Computed values

gaseous VBr2, name: vanadium dibromide by ωB97M-V//ωB97X-D3(BJ) → V 3d AO contribution to the excess-electron MO (optimized anion) 88 %, Br 4p AO contribution to the excess-electron MO (optimized anion) 10 %, r.m.s. radius of the attached electron's orbital in the geometry-optimised anion 1.3 Å
gaseous VCl3(OEt), name: trichloro(ethoxo)vanadium by ωB97M-V//ωB97X-D3(BJ) → V 3d AO contribution to the excess-electron MO (optimized anion) 72 %, Cl 3p AO contribution to the excess-electron MO (optimized anion) 18 %, O 2p AO contribution to the excess-electron MO (optimized anion) 7 %, fraction of the relaxed anion's excess-electron orbital outside the occupied free-atom shells 4 %, r.m.s. radius of the attached electron's orbital in the geometry-optimised anion 1.4 Å
gaseous VOF3, name: trifluorooxovanadium by ωB97M-V//ωB97X-D3(BJ) → V 3d AO contribution to the excess-electron MO (optimized anion) 74 %, F 2p AO contribution to the excess-electron MO (optimized anion) 17 %, fraction of the relaxed anion's excess-electron orbital outside the occupied free-atom shells 6 %, r.m.s. radius of the attached electron's orbital in the geometry-optimised anion 1.1 Å